Computed values

[r²SCAN] Nb5Ge [Cmmm], (131) surface: work function = 4.45 eV
[r²SCAN] SrNiSn [P21/c]: density = 5.89 g/cm³, energy above competing phases = 40 meV/atom, cohesive energy = 3.73 eV/atom, states at Fermi level = 0.32 per eV per atom
[HSE] cubic In2Ge2O7: computed band gap = 3.15 eV [observed: In2Ge2O7 (C2/m): band gap = 4.43 eV]
[r²SCAN] TlNbSe2 [P-6m2]: formation energy = -0.86 eV/atom
[r²SCAN] Mg3In [P63/mmc]: density = 3.53 g/cm³, energy above competing phases = -7 meV/atom, cohesive energy = 1.99 eV/atom, states at Fermi level = 0.43 per eV per atom
[r²SCAN] Ag2HgSnTeS3 [Cm] (remark: with spin-orbit coupling): energy above competing phases = 31 meV/atom
[HSE06+D3] LiOH [P4/nmm]: magnetic moment = 0.00 μB/atom
[r²SCAN] Ta2V2C3 [C2/m], (31-1) surface: work function = 3.93 eV
[HSE] BaSi4O9 [P321]: formation energy = -2.95 eV/atom
[r²SCAN] Tl2MgSiTe4 [I-42m]: formation energy = -0.49 eV/atom
[r²SCAN+U+rVV10] CaO3 [Aea2]: lattice thermal conductivity in its best direction at 300 K by the Boltzmann equation in r2SCAN+U = 3.31 W/(m K)
[r²SCAN+rVV10] GeSb2S4 [R3m], (11-20) surface: surface energy = 0.38 J/m2
[r²SCAN, with HSE06's ε∞] YMoO3 [Pnma]: static dielectric constant = 18.9
[r²SCAN] LiCaP [Pnma]: shear modulus = 40 GPa, Young's modulus = 95 GPa
[r²SCAN+rVV10] CdIn2S4 [P-3m1], (0001) surface: ionization potential = 4.88 eV
[r²SCAN] CaCu4In [F-43m], (111) surface: surface energy = 1.13 J/m2
[Boltzmann equation in the hybrid HSE06] matlockite-type SrBrF [P4/nmm]: share of the lattice thermal conductivity that is tunnelling between modes at 300 K by the Boltzmann equation in HSE06 = 7.77 %, ratio of the best direction's lattice thermal conductivity to the worst's at 300 K by the Boltzmann equation in HSE06 = 2.04, lattice thermal conductivity in its worst direction at 300 K by the Boltzmann equation in HSE06 = 1.25 W/(m K), mean width of the phonons, as a share of their frequency, at 300 K by the Boltzmann equation in HSE06 = 3.83 %, mean lattice thermal conductivity at 300 K by the Boltzmann equation in HSE06 = 2.12 W/(m K), mean lattice thermal conductivity in HSE06 at 300 K in grains of 20 nm = 1.48 W/(m K)
[r²SCAN+U] CaMn2O4 [Pbcm]: density = 4.64 g/cm³, energy above competing phases = -47 meV/atom [observed: density = 4.63 g/cm³ (marokite, single crystal, X-ray density)]
[r²SCAN, for the best-conducting or the mean polarisation] YSn2 [Cmmm] (remark: above a zero of ε1 at 1.13 eV that is too damped to count): energy of the lowest plasmon for the best-conducting or the mean polarisation = 13.83 eV
[r²SCAN] Cu2BeSnSe4 [I-4]: density = 5.50 g/cm³, energy above competing phases = 18 meV/atom, cohesive energy = 3.60 eV/atom
[HSE] YS2 [P21/c]: computed least direct gap = 1.99 eV
[r²SCAN] Ta3O7F [Cmmm], (100) surface: surface energy = 0.90 J/m2
[r²SCAN+rVV10] Na3SbS3 [P213]: formation energy = -1.04 eV/atom
[r²SCAN] Y3IrO6 [R-3], (21-34) surface: surface energy = 1.42 J/m2
[r²SCAN] Y3PtO [Cmcm]: volume = 20.7 Å³/atom
[r²SCAN] Sc2GeO5 [P21/c]: lattice thermal conductivity in its best direction at 300 K by the Boltzmann equation in r2SCAN = 2.22 W/(m K)
[HSE] Cu2GeSeS2 [Imm2]: computed least direct gap = 0.72 eV, computed band gap with spin-orbit coupling = 0.72 eV
[r²SCAN] LiMg6 [R-3], (14-50) surface: work function = 3.83 eV
[r²SCAN+U] Mn3TeO6 [R-3], (10-11) surface: surface energy = 0.93 J/m2
[r²SCAN] LiGaGe-type LiZnSb: lattice thermal conductivity along a at 300 K by the Boltzmann equation in r2SCAN = 1.98 W/(m K), lattice thermal conductivity along b at 300 K by the Boltzmann equation in r2SCAN = 1.98 W/(m K), lattice thermal conductivity along c at 300 K by the Boltzmann equation in r2SCAN = 2.37 W/(m K), free path beyond which half of the heat is carried at 300 K by the Boltzmann equation in r2SCAN = 10.5 nm, mean lattice thermal conductivity with one isotope of each element at 300 K by the Boltzmann equation in r2SCAN = 2.12 W/(m K), share of the heat-carrying phonons' scattering that is by four-phonon collisions at 300 K by the Boltzmann equation in r2SCAN = 18.0 %
[r²SCAN+U, at 300 K with vibrations] Ti2VO4 [C2/m]: volume at 300 K with vibrations by r2SCAN+U = 11.28 Å³ per atom
[Meep, on r²SCAN] Ba8Bi10O27 [R-3]: wire-grid extinction ratio at 248 nm = 16.2 dB, wire-grid transmittance at 248 nm = 54 %